Simulation summary

1. K$_{3}$TaSeTe$_{3}$ (R3m), +1% uniaxial strain along [0001], other dimensions held: revM11 calculated E$_{g}$ 6.28 eV